LAK on r²SCAN geometries predicts that an O atom (bonded to 3 Ga; 3.04 Å from the defect) at interstitial H (charge -1; as H on metal; nearest metals Ga at 1.5 Å, Ga at 2.4 Å, Ga at 3.1 Å, Ga at 3.2 Å and Ga at 3.3 Å) in amorphous Ga2O3 (remark: such values missed their lab check; a learned potential made the glass; usually not the lowest form at this charge) has a ¹⁷O quadrupole coupling C_Q (eQV_zz/h) of 5.18 MHz.
LAK on r²SCAN geometries gives an O atom (bonded to 1 In and 3 Zn; 2.84 Å from the defect) at interstitial H (charge -1; as a hydroxyl; nearest metals Zn at 2.5 Å, Zn at 2.6 Å, Zn at 2.7 Å, In at 2.9 Å and Zn at 3.2 Å) in amorphous In-Zn-O with In:Zn = 1:1 (remark: such values missed their lab check; a learned potential made the glass; it may ionize in a larger cell; metals trap two of the electrons, and in HSE06 such forms are almost never as stable as charge +1; the sign means little, as η is near 1) a ¹⁷O quadrupole coupling C_Q (eQV_zz/h) of 2.68 MHz.
HSE06 on r²SCAN geometries predicts that an O atom (bonded to 1 In and 3 Zn; 2.76 Å from the defect) at an O vacancy holding two H (charge +2; as one H on metal and a hydroxyl; the missing O was bonded to 3 In and 1 Zn; nearest metals Zn at 1.7 Å, In at 2.0 Å, In at 2.6 Å, In at 3.0 Å and In at 3.6 Å) in amorphous In-Zn-O with In:Zn = 1:3 (remark: such values missed their lab check; a learned potential made the glass) has a ¹⁷O quadrupole coupling C_Q (eQV_zz/h) of 3.19 MHz.
HSE06 on r²SCAN geometries gives an O atom (bonded to 1 In and 2 Ga; 3.63 Å from the defect) at an O vacancy (charge 0; the missing O was bonded to 3 In and 1 Ga; nearest metals In at 1.7 Å, Ga at 2.1 Å, In at 2.3 Å, In at 2.4 Å and Ga at 3.0 Å) in amorphous In-Ga-O with In:Ga = 1:2 (remark: such values missed their lab check; a learned potential made the glass) a ¹⁷O quadrupole coupling C_Q (eQV_zz/h) of 4.38 MHz.